DFT results

| formula | space group | system | functional | remark | surface energy [J/m²] |
|---|---|---|---|---|---|
| LiBC | P63/mmc | (11-20) surface, 8.2 Å film | DFT (r2SCAN) | - | 2.88 |
| tetragonal Ni6GeTe2 (100) | I4mm, #107 | t_film = 3.7 Å | DFT (r2SCAN) | - | 1.22 |
| RbBaHgBi | F-43m | (110) surface, 11.9 Å film | DFT (r2SCAN) | - | 0.31 |
| hexagonal Hf2GaN (10-10) | P63/mmc, #194 | t_film = 5.5 Å | rev-vdW-DF2 | doubtful: it includes the strain energy of another functional's geometry | 2.30 |